Heusler ErPd₂In, (110) surface plane, t_film = 4.7 Å / BEEF-vdW / DOS near EF (about ±0.2 eV): 2.256 states/eV per atom / spin polarization near the Fermi level: -82.43 % / maximum atom-resolved spin moment: 2.399 μ_B
Hf₄Zr₂TiN₇ (R3m, #160) / PBEsol+U / DOS near EF (about ±0.4 eV): 0.336 states/eV per atom